BeCo₃Si₄ (R3̄m) by isotropic Eliashberg theory in r2SCAN => Tc obtained from the isotropic Eliashberg equations with the r²SCAN functional 0.2 K
Pd₄Ac₃ (R3̄) by isotropic Eliashberg theory in r2SCAN => Tc obtained from the isotropic Eliashberg equations with the r²SCAN functional 0.2 K
Os₃WSc₂ (P6₃/mmc) by isotropic Eliashberg theory in r2SCAN => Tc obtained from the isotropic Eliashberg equations with the r²SCAN functional 6.8 K
MoScC₂ (P6₃/mmc) by isotropic Eliashberg theory in r2SCAN => Tc obtained from the isotropic Eliashberg equations with the r²SCAN functional 53.9 K